DFT results

## bulk AlSb (F-43m) in which Si substitutes for 6.25% of the Al (N_Si = 1.1×10²¹ cm⁻³), periodic array of neutral dopants, at the undoped r2SCAN+rVV10 lattice
r²SCAN results
remark: not checked against measurements
average linear lattice strain if the cell were allowed to relax: -0.036 %
linear lattice dilation per unit dopant density: -0.34 Å3
theoretical band gap change due to dopant-induced lattice strain alone: -0.001 eV